Task: estimate the DD-PBE0 on HSE06 geometries result for Co substituting for Al in w-AlN (charge 0, spin 2, about Cs symmetry, nucleus: Co with 4 N at 1.93 to 1.96 Å, part of the defect and with the most spin) (remark: transition-metal guests' couplings missed their lab check; the orbital term is left out, and may be large).
Answer: one-third of the trace of the ⁵⁹Co hyperfine tensor -129 MHz and axial part (A∥ − A_iso)/2 of the ⁵⁹Co hyperfine coupling 44.1 MHz